First-principles data

1. substitutional In on the Mo site in amorphous MoN, avg. over sites: RPBE on r2SCAN geometries (remark: not checked against measurements; a learned potential made the glass; other atoms move most in some hops; some hops end in hardly any well; sites were chosen for an easy hop of the host's atom) barrier to hop into a neighbouring Mo vacancy 0.50 eV